[rev-vdW-DF2] bare α-Al2O3(0001), band of the antisymmetric C-H stretch of CH3 bonded to N (one mode per cell) at the reacting site after the step SiMe3(NMe2) → SiMe3* + NMe2*, 1.4 nm² cell (remark: not checked against measurements; the product may have lower forms): integrated IR absorption intensity per cell, polarised along the surface normal = 4.6 km/mol
[B2GP-PLYP-D3(BJ)//ωB97X-D3(BJ)] gas-phase dissociative electron attachment e⁻ + WCp(CO)(NO) → WCp(CO) + NO⁻ (remark: not checked against measurements; the double hybrid and the other functionals disagree; a ground state's spin is unsure): E_th (thermochemical, 0 K) = 4.64 eV